## Ag4TeSe5 (No. 1)
r2SCAN meta-GGA results
energy of formation: -0.03 eV/atom

## Mg2ZrCu (I4/mmm), (114) surface
r2SCAN meta-GGA results
surface energy: 1.43 J/m2

## Sc2IrO6 (No. 136)
r2SCAN meta-GGA results
shear modulus: 77 GPa
Young's modulus: 205 GPa

## SnICl (No. 62)
r²SCAN+rVV10 results
energy of formation: -0.89 eV/atom

## Cu4SiP8 (No. 88)
r²SCAN+rVV10 results
shear modulus: 62 GPa
Young's modulus: 154 GPa

## Ta3Si (P42/n)
DFT (PBEsol) results
net moment: 0.00 μB/atom

## Hf3V2Ga6(110) slab (No. 59)
r2SCAN meta-GGA results
surface energy: 1.84 J/m2

## TiSe5 (No. 63)
rev-vdW-DF2 results
elongation of the equilibrium shape: 1.29
flatness of the equilibrium shape: 2.87
share of the equilibrium shape on its main form of face: 57 %
mean surface energy of the equilibrium shape: 0.29 J/m²
formation energy of a 5 nm particle: -0.513 eV per atom
sphericity of the equilibrium shape: 0.73

## SrCa2O3 (No. 164), Mg at an interstitial site
the study of a defect (r²SCAN, against HSE06's band edges) results
defect's formation energy in mid-gap, under the growth that favours it: 1.13 eV
interstitial's formation energy in mid-gap, from its element: 1.02 eV

## Lu2Ir3Al (No. 194)
r2SCAN meta-GGA results
bulk modulus: 186 GPa

## La2NiBi (Pnma)
r2SCAN meta-GGA results
theoretical band gap: 0.00 eV

## Ag32Zr8Se31S (Cm)
HSEsol results
theoretical band gap: 1.84 eV

## TeS4O14 (No. 14)
r2SCAN meta-GGA results
energy of formation: -1.17 eV/atom

## AgTe5 (No. 63)
r²SCAN+D4 results
volume: 29.5 Å³/atom

## ThHfNb2C4(111) slab (No. 10)
r2SCAN meta-GGA results
work function: 2.84 eV

## TiTa2N (P4/nmm)
r2SCAN meta-GGA results
net moment: 0.00 μB/atom

## Fe3Pt2 (No. 139), neutral vacancy on the Fe sublattice
r2SCAN meta-GGA results
change of the net moment by a vacancy: -3.25 μB

## Hf2MnIr (Fm-3m)
DFT (PBEsol) results
bulk modulus: 209 GPa

## ScSi3 (Cmcm)
DFT (PBEsol) results
energy of formation: -0.45 eV/atom

## BaCa3Ti4O12 (No. 123)
r²SCAN+U results
volume: 11.8 Å³/atom

## ZnNi9O10 (No. 2)
r²SCAN+U results
shear modulus: 104 GPa
Young's modulus: 267 GPa

## Ca5Cr3O12 (Pnma)
r2SCAN meta-GGA results
theoretical band gap: 0.00 eV

## Nd3BiO6(111) slab (No. 206), on: anion
r2SCAN meta-GGA results
adsorption energy of H on an anion: 0.05 eV

## ScIn (No. 123)
r2SCAN meta-GGA results
density: 5.96 g/cm³
energy above competing phases: -62 meV/atom
cohesive energy: 3.77 eV/atom
states at Fermi level: 0.54 per eV per atom

## AcAlO3 (Pm-3m)
HSE06 hybrid DFT results
net moment: 0.00 μB/atom

## Zr6Si2O15 (No. 8)
r2SCAN meta-GGA results
energy of formation: -3.42 eV/atom

## Ba15CaO4F24(010) slab (No. 8)
r2SCAN meta-GGA results
surface energy: 0.46 J/m2

## MnFe7 (No. 139)
r2SCAN meta-GGA results
net moment: 2.79 μB/atom

## Ba6Ni5O15(11-20) slab (No. 155)
r2SCAN meta-GGA results
surface energy: 0.73 J/m2

## lithium aluminum selenide (No. 33)
HSE06 hybrid DFT results
net moment: 0.00 μB/atom

## Cu3Ga(100) slab (No. 59)
r2SCAN meta-GGA results
surface energy: 1.31 J/m2

## CsCr5S8(20-1) slab (No. 12)
the study of adsorption in HSE06 (starting from r²SCAN's structures) results
adsorption energy of H by HSE06: 0.52 eV